First-principles data

At the HSE06 + transition-state theory with a kT/h prefactor level, a regular Ga-O bond near the interface of Al2SiO5 on GaN(0001) (0.1 Å into the amorphous Al2SiO5 from interface 1, the Ga face, (0001), of GaN against Al2SiO5, total charge 0, reaction: Ga-O + H2 → Ga-H + H-O) (remark: one path at one site in one model; the products have a lower arrangement; not checked against measurements) shows a log10 of the backward rate constant in s⁻¹, including ZPE correction, at 125 °C of 9.8 and a log10 of the backward rate constant in s⁻¹, including ZPE correction, at 400 °C of 11.3.